Computed values

free-standing (110) slab of monoclinic (P21/c) Hf₀.₅Zr₀.₅O₂ with 8 cation layers, alternating Hf/Zr layers, coverage of 3 HF per 38 Å² surface cell on each side | LDA on r2SCAN+rVV10 geometries (remark: not checked against measurements) | specific surface energy (mean of both faces, relative to the crystal and free HF at 0 K) -1.11 J m-2 | formation energy relative to monoclinic P21/c bulk and gas-phase HF at 0 K -329.5 meV per cation | energy of the parent bulk crystal relative to the bulk monoclinic (P21/c) phase 0.3 meV per cation | [E(slab + n HF) − E(bare slab) − n E(HF)]/n -2.182 eV
suspended 8-cation-layer-thick membrane cut parallel to the (100) plane of polar orthorhombic HfO₂ (Pmn2_1), planes indexed using lattice constants 3.4, 5.1, 3.8 Å, after adsorption of 3 H₂O on each face of the 39 Å² cell | LDA on r2SCAN+rVV10 geometries (remark: the same calculation in r2SCAN+rVV10 missed its lab check) | specific surface energy (mean of both faces, relative to the crystal and free H2O at 0 K) -0.37 J m-2 | [E(slab + n H₂O) − E(bare slab) − n E(H₂O)]/n -1.967 eV